At the r2SCAN on HSE06 geometries level, Fe on La's site in hexagonal La2O3 (space group P-3m1) (charge +3, spin 2, about C1 symmetry, nucleus: La with 7 O at 2.32 to 2.79 Å, 3.44 Å from the atom with the most spin) (remark: hardly checked against measurements for such a metal; this charge is never the stable one; a lower, rearranged state exists; the isotropic part lacks core polarization) shows an isotropic part of the ¹³⁹La hyperfine tensor of 12.0 MHz and a lanthanum-139 axial hyperfine parameter b (with A∥ = a + 2b) of 2.17 MHz.